Relaxed structures from a DFT study of these cases:
- an O vacancy with added S near the interface of amorphous SiO2 on amorphous InGaZnO4
- an O vacancy near the interface of amorphous SiO2 on amorphous InGaZnO4

They can include metastable forms and reference structures, such as a clean host or a free molecule. Learned potentials proposed many of the starting structures, and made any amorphous part.

A periodic cell (Ga20In20O149SSi35Zn20, charge +1, net moment 1 μB), relaxed in r2SCAN:
245
Lattice="11 0 0 0 11 0 0 0 26.3236" pbc="T T T"
Si 9.319 10.089 0.14
O 7.649 10.05 0.245
O 4.627 10.256 0.275
O 6.67 1.861 0.365
Zn 0.464 5.72 0.475
O 1.562 7.399 0.509
O 9.861 0.557 0.617
Zn 8.708 2.146 0.598
O 4.55 3.665 0.578
O 1.923 2.428 0.671
O 1.856 10.313 0.717
Ga 6.214 0.142 0.763
In 5.384 5.765 0.93
O 9.57 5.964 0.946
O 6.673 7.436 1.135
O 10.016 8.993 1.117
In 0.81 0.862 1.613
Zn 2.855 3.745 1.931
In 8.674 7.492 1.905
Ga 0.884 8.652 1.878
O 8.994 3.279 2.112
O 1.031 4.751 2.153
O 6.085 10.958 2.582
O 4.267 5.474 2.651
Zn 4.572 9.479 2.666
Ga 10.61 3.708 2.833
O 2.564 8.537 2.815
O 6.033 3.038 3.087
O 10.849 7.484 3.094
O 0.549 10.272 3.131
O 3.496 0 3.195
O 0.331 2.061 3.231
Zn 7.848 2.676 3.513
O 3.195 2.867 3.602
Zn 3.532 7.035 3.592
O 8.178 8.658 3.559
In 4.831 1.474 3.653
Ga 5.525 4.659 3.783
Zn 0.782 5.944 3.831
Zn 7.536 10.446 3.772
O 7.041 5.753 3.853
Ga 2.198 10.048 4.045
O 5.007 8.237 4.14
O 8.54 1.004 4.303
O 10.3 4.636 4.47
Zn 6.753 7.575 4.617
In 10.656 0.682 4.697
In 9.898 8.299 4.802
O 2.365 6.209 4.92
Ga 2.615 2.247 5.219
O 1.737 0.614 5.348
In 8.366 5.222 5.443
O 6.379 10.26 5.444
O 7.348 3.375 5.53
O 4.81 4.675 5.48
O 2.583 9.091 5.613
O 4.363 1.721 5.747
O 8.342 7.296 5.918
O 10.431 9.946 5.866
Zn 4.73 8.966 6.014
O 0.101 7.056 6.107
Zn 10.96 3.839 6.243
O 10.312 2.012 6.336
O 1.94 3.63 6.321
Ga 3.185 5.081 6.275
In 8.215 1.693 6.407
Ga 1.855 7.571 6.396
Ga 5.703 3.686 6.787
S 7.232 10.455 6.846
O 5.944 7.701 6.977
In 2.059 10.559 7.233
O 9.512 4.872 7.252
O 3.002 6.519 7.402
Ga 4.611 0.967 7.528
O 4.208 10.138 7.528
O 6.147 2.03 7.591
Ga 7.566 8.317 7.641
O 6.727 4.994 7.701
Ga 10.204 6.579 7.668
Zn 10.469 9.494 7.763
O 4.075 4.063 7.925
O 2.851 1.376 8.028
O 1.425 8.642 8.075
O 9.303 8.063 8.337
Zn 10.526 1.712 8.384
O 0.396 0.025 8.489
O 8.602 2.27 8.453
Ga 2.503 3.106 8.459
Zn 5.538 6.514 8.457
Ga 8.02 4.07 8.671
O 0.667 3.253 8.841
O 0.489 6.079 8.878
Ga 6.792 1.51 9.393
In 2.314 7.035 9.405
O 6.97 8.959 9.404
O 5.076 0.702 9.585
O 4.338 7.654 9.562
In 4.901 9.604 9.618
Ga 10.849 4.609 9.784
O 6.703 3.317 9.948
Zn 4.911 4.146 9.938
O 9.017 4.954 9.944
Zn 1.029 9.763 10.118
O 3.237 3.028 10.258
O 6.245 6.036 10.486
O 3.471 5.579 10.601
O 7.71 0.659 10.734
O 2.939 10.127 10.696
In 8.379 9.552 10.817
O 10.32 10.341 10.827
In 3.242 1.121 10.998
O 1.414 8.042 11.109
Ga 7.931 5.832 11.252
O 9.804 2.534 11.408
O 0.584 4.955 11.421
Ga 4.761 6.728 11.39
Zn 2.418 4.245 11.553
O 8.974 7.29 11.65
Ga 10.605 0.9 11.811
In 7.769 2.594 11.829
O 1.322 1.571 11.943
O 4.793 8.486 12.086
O 5.732 2.414 12.299
In 0.189 6.905 12.382
O 7.635 4.594 12.587
Zn 10.561 3.843 12.673
In 2.751 8.93 12.763
O 7.588 9.473 12.752
O 3.644 1.063 13.084
O 4.591 5.694 13.105
O 9.959 0.055 13.389
O 2.218 6.846 13.399
Si 5.154 1.504 13.543
O 2.486 4.138 13.482
Zn 8.536 7.915 13.531
Ga 5.789 9.189 13.552
O 5.978 0.106 13.714
Zn 7.956 0.162 13.702
O 10.206 5.519 13.654
O 10.424 8.393 13.685
O 1.395 10.16 13.757
In 6.009 4.221 13.921
Si 3.133 5.597 13.924
In 1.917 1.995 13.982
O 8.237 2.069 13.995
Si 10.856 9.887 14.139
O 10.871 2.657 14.154
O 6.724 7.785 14.422
O 4.105 9.192 14.541
O 5.166 2.534 14.762
Si 9.472 2.525 14.981
Si 9.763 5.444 15.211
O 9.085 4.009 15.52
O 6.373 5.33 15.544
O 3.429 5.637 15.509
O 8.688 6.646 15.485
Si 7.039 6.75 15.658
O 10.359 10.02 15.69
O 2.158 2.012 15.952
O 0.076 5.637 16.115
Si 4.057 9.668 16.111
O 9.707 1.526 16.222
O 5.381 10.567 16.323
O 2.741 10.503 16.512
O 7.896 10.729 16.517
Si 9.501 10.982 16.664
Si 3.606 5.093 17.032
Si 2.484 0.998 17.133
O 4.412 3.715 17.052
O 6.65 7.427 17.067
O 4.198 8.431 17.128
Si 6.513 0.157 17.288
O 6.324 1.76 17.425
Si 0.59 5.483 17.628
O 2.108 4.93 17.651
Si 4.97 2.51 17.947
Si 5.256 7.481 17.897
O 3.795 1.401 18.017
O 4.478 6.077 17.987
O 1.263 0.964 18.189
O 9.957 10.725 18.182
O 0.545 6.971 18.274
O 10.587 4.516 18.463
O 6.451 10.516 18.779
Si 10.933 0.706 19.033
O 10.053 2.043 19.27
O 5.339 3.097 19.42
O 5.718 8.047 19.354
O 2.571 8.05 19.627
Si 10.323 3.554 19.734
Si 1.101 7.37 19.723
Si 5.831 9.572 19.929
O 4.298 9.925 20.34
O 0.323 0.052 20.448
O 3.106 4.111 20.384
O 0.121 8.422 20.466
O 9.076 4.093 20.648
O 1.227 6.031 20.613
O 0.64 3.493 20.664
Si 4.673 3.869 20.653
O 5.309 5.345 20.906
Si 3.3 8.779 20.883
Si 1.736 4.579 21.073
Si 0.593 9.729 21.314
O 6.659 9.708 21.307
O 2.148 9.53 21.734
O 4.025 7.621 21.776
O 4.848 2.995 22.007
Si 5.008 6.382 22.108
Si 8.756 3.956 22.224
O 7.431 3.084 22.502
O 6.445 6.981 22.516
O 1.903 4.658 22.674
O 10.79 9.854 22.69
O 6.011 0.834 22.817
Si 6.702 10.374 22.797
O 8.876 8.075 22.901
Si 6.017 2.43 22.959
O 10.064 3.346 22.953
O 8.544 5.415 22.966
O 8.285 10.645 23.073
Si 7.863 6.873 23.238
O 4.356 5.511 23.347
Si 9.403 9.538 23.396
Si 2.898 4.999 23.88
O 6.065 9.45 23.95
O 5.678 2.842 24.496
Si 10.511 3.336 24.508
O 0.685 2.235 24.71
O 2.333 6.28 24.717
O 2.91 3.631 24.78
O 7.622 6.88 24.855
O 9.696 9.6 24.983
O 10.86 4.816 25.118
O 2.856 9.026 25.088
O 2.953 0.857 25.172
O 9.093 3.051 25.295
Si 2.173 2.305 25.382
In 8.67 5.17 25.633
In 6.209 8.381 25.644
Si 2.757 7.505 25.695
Si 3.069 10.409 25.948
Si 5.847 3.169 26.066
O 4.319 7.216 26.147
O 6.797 4.499 26.271

A periodic cell (Ga20In20O149SSi35Zn20, charge +1, net moment 1 μB), relaxed in r2SCAN:
245
Lattice="11 0 0 0 11 0 0 0 26.3236" pbc="T T T"
Si 9.349 10.071 0.1
O 4.761 10.281 0.118
O 7.656 9.966 0.19
O 9.818 0.536 0.443
O 6.762 1.886 0.402
Zn 8.886 2.128 0.51
Zn 0.48 5.773 0.548
O 1.569 7.463 0.517
O 4.677 3.729 0.57
Ga 6.311 0.151 0.734
O 2.159 2.502 0.721
O 2.09 10.413 0.809
In 5.442 5.787 0.924
O 9.577 6.025 0.962
O 6.665 7.471 1.154
O 10.039 9.032 1.169
Zn 3.034 3.859 1.943
In 8.667 7.564 1.884
Ga 0.918 8.718 1.89
O 9.114 3.239 2.079
In 1.891 0.993 2.18
O 1.095 4.736 2.185
O 6.116 10.833 2.516
O 4.309 5.374 2.66
Zn 4.686 9.376 2.708
Ga 10.729 3.6 2.825
O 2.669 8.443 2.835
O 10.928 7.492 3.1
O 6.035 2.846 3.177
O 0.734 10.259 3.156
Zn 7.886 2.461 3.276
O 3.533 10.902 3.282
O 0.488 2.023 3.362
O 3.18 2.517 3.429
O 8.178 8.572 3.639
Zn 3.631 6.955 3.664
Ga 5.569 4.515 3.786
O 7.037 5.632 3.822
Zn 0.792 5.922 3.854
Zn 7.452 10.336 3.916
In 5.021 1.216 3.966
Ga 2.27 9.832 4.139
O 8.58 0.935 4.237
O 5.119 8.136 4.186
O 10.357 4.525 4.457
In 10.681 0.576 4.668
Zn 6.828 7.41 4.775
In 9.929 8.205 4.808
O 2.398 6.156 4.935
Ga 2.579 2.215 5.16
O 5.965 10.699 5.222
In 8.419 4.982 5.29
O 1.817 0.546 5.388
O 4.776 4.617 5.447
O 7.248 3.268 5.604
O 2.732 8.992 5.694
O 8.54 6.976 5.848
O 10.778 9.781 5.814
O 4.31 1.919 5.908
Zn 4.904 9.151 5.978
O 0.173 6.958 6.085
O 1.875 3.581 6.213
O 10.268 1.872 6.334
Zn 10.918 3.7 6.27
Ga 3.151 4.975 6.263
In 8.143 1.591 6.41
Ga 1.907 7.497 6.431
S 8.002 10.154 6.55
Ga 5.608 3.509 6.748
O 6.067 7.758 6.933
O 9.43 4.719 7.232
In 2.033 10.486 7.249
O 3.121 6.434 7.417
Ga 10.042 6.495 7.499
Ga 4.537 0.935 7.63
O 6.171 1.806 7.627
O 4.23 10.115 7.607
O 6.505 4.881 7.748
Zn 10.411 9.403 7.725
O 3.978 3.952 7.902
Ga 7.452 8.442 7.934
Zn 5.201 6.478 8.132
O 1.438 8.568 8.058
O 2.775 1.285 8.167
O 9.228 7.972 8.326
Zn 10.461 1.63 8.393
O 8.561 2.232 8.455
Ga 2.451 3.039 8.535
O 0.332 10.923 8.494
Ga 7.932 4.04 8.633
O 0.411 6.044 8.736
O 0.61 3.21 8.823
Ga 6.771 1.466 9.444
In 2.22 7.001 9.402
O 4.3 7.637 9.51
O 6.892 9.092 9.563
O 5.021 0.691 9.702
Ga 10.773 4.624 9.708
In 4.784 9.595 9.764
Zn 4.928 4.196 9.925
O 8.939 4.954 9.9
O 6.673 3.269 9.963
Zn 0.956 9.784 10.142
O 3.225 3.056 10.296
O 6.176 5.959 10.534
O 3.384 5.607 10.591
O 7.67 0.671 10.822
O 2.85 10.141 10.77
O 10.286 10.39 10.891
In 3.202 1.146 11.036
In 8.356 9.622 10.963
O 1.336 8.044 11.076
Ga 7.877 5.816 11.243
Ga 4.716 6.734 11.346
O 9.757 2.547 11.424
O 0.508 4.987 11.355
Zn 2.344 4.272 11.546
O 8.899 7.299 11.664
Ga 10.571 0.944 11.885
In 7.729 2.597 11.868
O 1.287 1.623 11.967
O 4.762 8.519 12.038
O 5.686 2.473 12.346
In 0.125 6.926 12.363
Zn 10.506 3.881 12.647
O 7.639 4.6 12.615
In 2.701 8.943 12.767
O 7.577 9.49 12.883
O 3.592 1.095 13.114
O 4.538 5.718 13.089
O 9.908 0.079 13.443
O 2.172 6.881 13.387
O 2.421 4.183 13.477
Ga 5.751 9.196 13.549
Si 5.103 1.533 13.569
Zn 8.489 7.873 13.572
O 5.924 0.132 13.693
O 10.207 5.539 13.664
O 10.378 8.41 13.682
O 1.348 10.17 13.747
Zn 7.899 0.179 13.887
In 5.954 4.235 13.903
Si 3.091 5.632 13.916
In 1.888 2.065 14.01
O 8.199 2.097 14.046
O 10.832 2.692 14.135
Si 10.818 9.897 14.153
O 6.612 7.726 14.39
O 4.069 9.204 14.521
O 5.104 2.554 14.792
Si 9.455 2.56 14.997
Si 9.745 5.478 15.216
O 8.632 6.666 15.433
O 3.402 5.66 15.5
O 9.087 4.042 15.55
O 6.348 5.292 15.557
Si 6.975 6.731 15.638
O 10.364 10.025 15.719
O 2.087 2.045 15.986
O 0.034 5.717 16.138
Si 4.036 9.69 16.091
O 9.729 1.555 16.228
O 5.377 10.572 16.283
O 7.89 10.783 16.427
O 2.73 10.539 16.48
Si 9.501 0.014 16.662
Si 3.579 5.117 17.026
O 6.617 7.431 17.043
Si 2.454 1.015 17.141
O 4.385 3.74 17.065
O 4.178 8.461 17.115
Si 6.506 0.18 17.242
O 6.301 1.778 17.386
O 2.081 4.944 17.637
Si 0.574 5.527 17.64
Si 4.956 2.527 17.937
Si 5.231 7.508 17.888
O 3.778 1.417 18.007
O 4.441 6.111 17.979
O 1.248 0.921 18.212
O 9.895 10.767 18.196
O 0.574 7.01 18.294
O 10.573 4.561 18.476
O 6.487 10.523 18.722
Si 10.904 0.716 19.054
O 10.065 2.081 19.281
O 5.722 8.08 19.331
O 5.363 3.091 19.408
O 2.611 8.118 19.613
Si 10.339 3.592 19.748
Si 1.166 7.392 19.734
Si 5.874 9.606 19.903
O 4.352 9.981 20.333
O 3.132 4.009 20.424
O 0.265 0.046 20.469
O 0.175 8.409 20.507
O 1.359 6.04 20.587
O 0.663 3.527 20.661
Si 4.715 3.856 20.658
O 9.116 4.138 20.686
O 5.269 5.371 20.854
Si 3.341 8.843 20.873
Si 1.787 4.575 21.087
Si 0.615 9.739 21.336
O 6.734 9.759 21.256
O 2.188 9.605 21.714
O 4.062 7.676 21.758
O 4.98 3.02 22.017
Si 5.023 6.412 22.067
Si 8.838 3.964 22.268
O 6.492 6.958 22.425
O 7.563 3.019 22.524
O 1.94 4.689 22.689
O 10.835 9.826 22.727
O 8.913 8.03 22.846
Si 6.754 10.357 22.781
O 6.077 0.826 22.854
Si 6.125 2.424 22.98
O 10.191 3.424 22.968
O 8.549 5.396 23.043
O 8.332 10.594 23.113
Si 7.864 6.876 23.225
O 4.39 5.56 23.325
Si 9.443 9.468 23.41
Si 2.944 5.043 23.889
O 6.079 9.374 23.854
O 5.801 2.872 24.511
Si 10.602 3.424 24.537
O 2.382 6.324 24.727
O 0.764 2.331 24.797
O 2.997 3.681 24.79
O 7.589 6.92 24.836
O 9.71 9.404 24.996
O 3.021 0.905 25.148
O 2.866 9.066 25.089
O 10.934 4.906 25.154
O 9.153 3.156 25.265
Si 2.268 2.354 25.421
In 8.732 5.252 25.603
In 6.203 8.441 25.638
Si 2.775 7.552 25.712
Si 3.167 10.454 25.914
Si 5.978 3.199 26.079
O 4.327 7.258 26.199
O 6.91 4.536 26.312

A periodic cell (Ga20In20O149SSi35Zn20, charge +1, net moment 1 μB), relaxed in r2SCAN:
245
Lattice="11 0 0 0 11 0 0 0 26.3236" pbc="T T T"
Si 9.338 10.103 0.093
O 7.644 9.994 0.203
O 4.732 10.289 0.192
O 9.802 0.567 0.443
O 6.741 1.905 0.412
Zn 8.861 2.154 0.543
Zn 0.497 5.794 0.519
O 1.576 7.486 0.513
O 4.667 3.766 0.576
O 2.157 2.525 0.713
Ga 6.298 0.175 0.758
O 2.056 10.428 0.812
In 5.451 5.809 0.944
O 9.597 6.036 0.959
O 6.695 7.479 1.149
O 10.045 9.06 1.145
Zn 3.035 3.884 1.949
In 8.698 7.582 1.88
Ga 0.919 8.771 1.866
O 9.076 3.274 2.097
In 1.874 1.035 2.176
O 1.098 4.77 2.166
O 6.088 10.869 2.545
Zn 4.609 9.423 2.625
O 4.309 5.418 2.675
Ga 10.697 3.675 2.815
O 2.657 8.487 2.824
O 10.92 7.538 3.087
O 5.996 2.876 3.176
O 0.719 10.297 3.153
O 0.448 2.08 3.323
Zn 7.859 2.573 3.348
O 3.512 10.936 3.301
O 3.151 2.522 3.406
O 8.179 8.628 3.607
Zn 3.626 7.005 3.672
Ga 5.581 4.554 3.797
O 7.033 5.699 3.807
Zn 0.822 5.974 3.81
Zn 7.471 10.374 3.876
In 5.006 1.241 3.989
Ga 2.246 9.872 4.146
O 5.082 8.243 4.168
O 8.538 0.968 4.261
O 10.309 4.663 4.405
In 10.659 0.636 4.624
Zn 6.786 7.492 4.692
In 9.923 8.22 4.802
O 2.383 6.226 4.932
Ga 2.53 2.216 5.138
O 6.096 10.696 5.271
O 1.742 0.554 5.402
O 4.775 4.647 5.443
In 8.396 5.132 5.355
O 7.28 3.373 5.53
O 2.661 9.046 5.711
O 10.436 9.912 5.783
O 4.223 1.838 5.888
O 8.427 7.149 5.865
Zn 4.907 9.184 5.989
O 1.819 3.641 6.06
O 0.169 7.069 6.135
Zn 10.902 3.825 6.177
Ga 3.109 4.991 6.23
In 8.167 1.686 6.319
O 10.277 1.99 6.253
Ga 1.909 7.555 6.493
Ga 5.606 3.623 6.795
O 5.992 7.746 6.918
O 9.493 4.854 7.222
In 2.029 10.535 7.292
O 3.092 6.45 7.415
S 7.633 10.54 7.401
O 6.123 1.986 7.585
Ga 10.145 6.596 7.607
O 4.219 10.153 7.575
Ga 4.561 0.977 7.657
O 6.576 4.952 7.748
Zn 9.998 9.789 7.667
O 3.916 4.016 7.783
Ga 7.441 8.268 7.897
Zn 5.146 6.39 8.112
O 1.552 8.627 8.18
O 2.81 1.322 8.305
Zn 10.546 1.768 8.291
O 9.248 8.058 8.312
O 0.285 0.003 8.412
O 8.626 2.303 8.363
Ga 2.568 3.114 8.642
Ga 7.942 4.052 8.661
O 0.448 6.1 8.831
O 0.717 3.271 8.861
Ga 6.937 1.333 9.3
In 2.281 7.011 9.453
O 4.388 7.541 9.53
O 5.138 0.635 9.633
O 6.896 8.768 9.632
Ga 10.803 4.64 9.732
In 4.852 9.532 9.701
O 8.964 4.972 9.903
O 6.837 3.127 9.964
Zn 0.958 9.641 10.002
O 3.367 3.07 10.391
Zn 5.178 3.868 10.63
O 3.254 5.679 10.75
O 2.906 10.062 10.681
O 7.744 0.542 10.767
O 6.138 5.69 10.75
O 10.317 10.259 10.81
In 3.177 1.068 10.925
In 8.387 9.46 10.933
O 1.361 8.028 11.15
Ga 7.912 5.73 11.317
O 9.793 2.464 11.374
O 0.482 4.928 11.407
Ga 4.708 6.672 11.375
Zn 2.32 4.243 11.598
O 8.891 7.236 11.706
Ga 10.595 0.834 11.767
In 7.784 2.441 11.844
O 1.299 1.542 11.884
O 4.778 8.449 12.056
O 5.684 2.517 12.251
In 0.204 6.863 12.428
Zn 10.421 3.83 12.644
O 7.768 4.453 12.653
In 2.72 8.899 12.746
O 7.601 9.431 12.88
O 3.604 1.113 13.022
O 4.58 5.616 13.144
O 9.942 0.027 13.366
O 2.217 6.83 13.441
Si 5.109 1.53 13.479
O 2.425 4.124 13.523
Ga 5.773 9.161 13.531
O 5.94 0.133 13.559
Zn 8.529 7.84 13.609
O 10.217 5.503 13.687
O 10.419 8.374 13.691
O 1.387 10.158 13.744
Zn 7.926 0.113 13.838
In 1.87 1.985 13.949
O 8.209 2.019 14.046
In 6.072 4.216 13.965
Si 3.123 5.562 13.953
O 10.832 2.648 14.118
Si 10.849 9.876 14.124
O 6.648 7.717 14.442
O 4.099 9.197 14.505
O 5.184 2.516 14.726
Si 9.464 2.511 14.989
Si 9.763 5.428 15.236
O 9.078 3.995 15.535
O 3.418 5.63 15.538
O 8.673 6.635 15.472
O 6.388 5.284 15.618
Si 7.019 6.724 15.687
O 10.37 10.021 15.682
O 2.144 1.981 15.922
O 0.063 5.635 16.149
Si 4.071 9.666 16.079
O 9.742 1.531 16.235
O 5.401 10.574 16.244
O 7.907 10.751 16.444
O 2.755 10.485 16.497
Si 9.517 10.985 16.656
Si 2.479 0.98 17.111
O 4.414 3.713 17.065
Si 3.603 5.089 17.055
O 6.671 7.406 17.102
O 4.24 8.438 17.1
Si 6.517 0.161 17.236
O 6.32 1.758 17.395
O 2.108 4.913 17.678
Si 0.596 5.483 17.657
Si 4.969 2.498 17.945
Si 5.263 7.483 17.91
O 3.792 1.389 17.993
O 4.468 6.088 18.002
O 1.258 0.929 18.168
O 9.931 10.731 18.184
O 0.57 6.978 18.285
O 10.591 4.524 18.492
O 6.464 10.498 18.713
Si 10.934 0.695 19.033
O 10.082 2.047 19.288
O 5.355 3.061 19.423
O 5.719 8.062 19.361
O 2.598 8.093 19.608
Si 1.149 7.374 19.728
Si 10.351 3.556 19.763
Si 5.855 9.597 19.908
O 4.328 9.963 20.327
O 0.323 0.028 20.441
O 3.135 4.028 20.428
O 0.16 8.397 20.497
O 1.327 6.024 20.589
O 0.67 3.501 20.685
Si 4.714 3.846 20.665
O 9.116 4.102 20.685
O 5.298 5.35 20.863
Si 3.331 8.814 20.868
Si 1.782 4.57 21.095
Si 0.617 9.721 21.326
O 6.705 9.773 21.265
O 4.06 7.649 21.748
O 2.18 9.556 21.728
O 4.957 3.012 22.029
Si 5.035 6.399 22.065
Si 8.83 3.957 22.268
O 6.493 6.969 22.428
O 7.543 3.03 22.534
O 1.943 4.702 22.695
O 10.82 9.844 22.706
O 8.911 8.043 22.839
Si 6.736 10.369 22.788
O 6.06 0.835 22.878
Si 6.108 2.433 22.994
O 10.175 3.41 22.977
O 8.557 5.402 23.021
O 8.318 10.609 23.097
Si 7.873 6.878 23.216
O 4.402 5.555 23.329
Si 9.431 9.487 23.396
Si 2.954 5.046 23.89
O 6.07 9.39 23.873
O 5.787 2.89 24.522
Si 10.598 3.425 24.543
O 2.402 6.329 24.739
O 0.764 2.334 24.793
O 3.003 3.681 24.783
O 7.605 6.921 24.829
O 9.689 9.439 24.984
O 10.936 4.913 25.142
O 2.874 9.081 25.097
O 3.023 0.911 25.159
O 9.155 3.165 25.286
Si 2.267 2.363 25.419
In 8.734 5.258 25.612
In 6.229 8.443 25.642
Si 2.789 7.564 25.716
Si 3.154 10.465 25.931
Si 5.965 3.222 26.089
O 4.341 7.281 26.211
O 6.908 4.551 26.32

A periodic cell (Ga20In20O149SSi35Zn20, charge +1, net moment 1 μB), relaxed in r2SCAN:
245
Lattice="11 0 0 0 11 0 0 0 26.3236" pbc="T T T"
O 6.893 4.556 0.008
Si 9.362 10.099 0.074
O 4.736 10.287 0.133
O 7.664 9.984 0.161
O 6.74 1.901 0.402
O 9.814 0.561 0.45
Zn 8.869 2.143 0.527
O 1.586 7.466 0.538
O 4.66 3.762 0.596
Zn 0.486 5.787 0.555
Ga 6.3 0.158 0.716
O 2.154 2.496 0.737
O 2.074 10.403 0.832
In 5.444 5.809 0.974
O 9.589 6.037 0.992
O 10.059 9.047 1.126
O 6.684 7.485 1.155
In 8.688 7.604 1.871
Ga 0.946 8.757 1.88
Zn 3.03 3.878 1.964
O 9.11 3.269 2.08
In 1.885 1.01 2.204
O 1.104 4.745 2.18
O 6.067 10.829 2.489
O 4.306 5.426 2.704
Zn 4.616 9.424 2.655
Ga 10.726 3.627 2.833
O 2.722 8.481 2.841
O 10.971 7.519 3.091
O 6.016 2.865 3.175
O 0.731 10.267 3.174
Zn 7.87 2.508 3.272
O 3.506 10.955 3.333
O 0.475 2.044 3.367
O 3.166 2.555 3.454
O 8.193 8.618 3.612
Ga 5.562 4.525 3.808
O 7.021 5.65 3.812
Zn 0.835 5.941 3.837
Zn 3.684 7.024 3.751
Zn 7.447 10.355 3.822
In 5.025 1.239 4.011
O 8.569 0.93 4.168
O 5.145 8.287 4.242
Ga 2.26 9.855 4.16
O 10.368 4.576 4.448
In 10.644 0.61 4.673
Zn 6.839 7.447 4.723
In 9.947 8.181 4.799
O 2.408 6.186 4.949
Ga 2.544 2.214 5.17
In 8.425 5.013 5.294
O 6.223 10.964 5.267
O 1.736 0.569 5.444
O 4.771 4.638 5.471
O 7.249 3.304 5.609
O 2.648 9.04 5.724
O 8.5 7.02 5.788
O 10.399 9.87 5.808
O 4.238 1.882 5.941
Zn 5.151 9.377 5.968
O 0.191 7.008 6.134
In 7.906 1.407 6.238
O 1.835 3.586 6.223
O 10.086 1.916 6.279
Zn 10.863 3.692 6.258
Ga 3.124 4.975 6.271
Ga 1.92 7.534 6.485
Ga 5.631 3.585 6.78
O 6.137 7.875 6.928
O 9.425 4.781 7.238
In 2.114 10.505 7.29
O 3.15 6.452 7.413
Ga 10.132 6.504 7.58
O 4.312 10.174 7.573
Ga 4.61 0.996 7.689
O 6.152 1.976 7.66
Zn 10.186 9.667 7.733
O 6.475 4.94 7.839
O 3.947 3.982 7.895
S 8.011 10.639 7.933
Zn 5.179 6.575 8.049
Ga 7.498 8.419 8.008
O 1.528 8.591 8.158
Zn 10.409 1.649 8.264
O 9.277 7.961 8.318
O 0.412 0.002 8.429
O 2.868 1.275 8.357
O 8.586 2.325 8.539
Ga 2.455 3.064 8.552
Ga 7.954 4.077 8.63
O 0.62 3.177 8.819
O 0.461 5.98 8.793
In 2.249 6.971 9.426
Ga 7.014 1.39 9.462
O 4.324 7.642 9.501
O 5.213 0.639 9.744
Ga 10.788 4.543 9.777
O 6.878 8.719 9.76
In 4.876 9.575 9.773
Zn 5 4.224 9.864
O 8.957 4.983 9.922
O 6.705 3.217 10.039
Zn 0.996 9.689 9.997
O 3.287 3.08 10.309
O 3.433 5.62 10.589
O 6.187 5.905 10.596
O 2.899 10.092 10.719
O 10.297 10.312 10.724
In 3.173 1.11 10.829
In 8.427 9.466 10.912
O 7.815 0.734 11.101
O 1.376 8.043 11.111
Ga 7.913 5.9 11.216
Ga 4.743 6.765 11.316
O 9.913 2.67 11.388
O 0.61 4.986 11.358
Ga 10.507 0.922 11.63
Zn 2.481 4.277 11.593
O 8.981 7.323 11.675
O 1.273 1.451 11.845
In 7.884 2.814 11.831
O 4.768 8.515 12.062
In 0.171 6.894 12.362
O 5.763 2.623 12.509
O 7.688 4.745 12.653
In 2.706 8.958 12.728
Zn 10.889 3.818 12.751
O 7.553 9.413 12.818
O 3.631 1.087 12.948
O 4.512 5.78 13.106
O 9.938 0.076 13.257
Zn 7.903 0.279 13.313
Si 5.087 1.479 13.502
O 2.362 4.259 13.49
O 2.166 6.961 13.456
Zn 8.527 7.888 13.609
O 10.43 8.428 13.642
Ga 5.765 9.173 13.566
O 5.938 0.131 13.658
O 10.295 5.494 13.66
In 5.98 4.419 13.834
O 1.355 10.259 13.808
In 1.748 1.502 13.921
O 8.238 2.109 13.929
Si 3.055 5.671 13.937
Si 10.777 9.934 14.086
O 10.9 2.569 14.201
O 6.639 7.763 14.49
O 4.058 9.244 14.518
O 5.128 2.612 14.68
Si 9.447 2.514 14.952
Si 9.788 5.435 15.189
O 8.679 6.639 15.397
O 9.102 4.008 15.488
O 3.424 5.684 15.517
O 6.378 5.289 15.577
O 10.263 10.066 15.621
Si 7.033 6.723 15.688
O 2.41 1.846 15.771
O 0.051 5.65 16.149
Si 4.048 9.638 16.115
O 9.595 1.535 16.219
O 5.327 10.609 16.294
O 2.721 10.396 16.629
O 7.842 10.684 16.596
Si 9.429 10.989 16.656
O 4.396 3.699 17.002
Si 3.601 5.096 17.02
Si 2.514 0.958 17.095
O 6.719 7.335 17.143
O 4.29 8.371 17.065
Si 6.457 0.165 17.293
O 6.282 1.775 17.386
O 2.108 4.906 17.642
Si 0.589 5.464 17.65
Si 4.944 2.522 17.95
Si 5.294 7.441 17.924
O 1.202 1.092 18.021
O 3.77 1.407 18.034
O 4.485 6.048 18.002
O 9.979 10.728 18.143
O 0.556 6.949 18.298
O 10.607 4.481 18.484
O 6.34 10.554 18.786
Si 10.964 0.717 18.971
O 10.069 2.02 19.316
O 5.328 3.122 19.405
O 5.706 8.063 19.368
O 2.568 8.036 19.653
Si 10.355 3.534 19.771
Si 1.099 7.351 19.75
Si 5.793 9.591 19.953
O 0.486 0.015 20.317
O 3.129 4.104 20.436
O 4.265 9.919 20.389
O 0.108 8.406 20.472
O 1.229 6.014 20.64
O 0.681 3.472 20.688
Si 4.703 3.88 20.673
O 9.122 4.094 20.685
O 5.328 5.361 20.897
Si 3.283 8.758 20.925
Si 1.756 4.573 21.12
Si 0.596 9.732 21.28
O 6.662 9.767 21.296
O 4.032 7.608 21.797
O 2.119 9.478 21.784
O 4.941 3.013 22.016
Si 5.037 6.385 22.115
Si 8.82 3.962 22.268
O 7.526 3.04 22.532
O 6.479 6.984 22.485
O 10.719 9.964 22.592
O 1.933 4.681 22.718
O 8.907 8.066 22.84
Si 6.677 10.371 22.818
O 6.016 0.846 22.89
Si 6.088 2.444 22.997
O 10.166 3.419 22.982
O 8.555 5.417 23
Si 7.884 6.889 23.23
O 8.248 10.614 23.159
O 4.401 5.518 23.359
Si 9.407 9.524 23.381
Si 2.944 5.024 23.916
O 5.993 9.391 23.887
O 5.771 2.909 24.524
Si 10.58 3.433 24.551
O 0.737 2.337 24.819
O 2.985 3.66 24.809
O 2.391 6.311 24.751
O 7.638 6.935 24.846
O 9.757 9.478 24.953
O 2.85 9.06 25.1
O 2.982 0.891 25.156
O 10.917 4.915 25.164
O 9.128 3.172 25.278
Si 2.242 2.344 25.44
In 8.727 5.26 25.648
In 6.209 8.434 25.644
Si 2.784 7.546 25.726
Si 3.146 10.447 25.926
Si 5.954 3.224 26.097
O 4.338 7.263 26.209
